[r2SCAN+rVV10] C16H28N2O5 [P1, triclinic]: elastic constant (C24) = 0.8 GPa, elastic constant (C25) = -0.8 GPa, elastic constant (C26) = -4.0 GPa, elastic constant (C34) = -0.9 GPa, elastic constant (C35) = -10.5 GPa, elastic constant (C36) = 4.4 GPa
[r2SCAN meta-GGA] barium chromate(VI) (BaCrO4) [P21/c, monoclinic]: elastic constant (C44) = 19.1 GPa, elastic constant (C55) = 14.5 GPa, elastic constant (C66) = 17.2 GPa, elastic constant (C15) = -0.7 GPa, elastic constant (C25) = -5.2 GPa, elastic constant (C35) = -6.5 GPa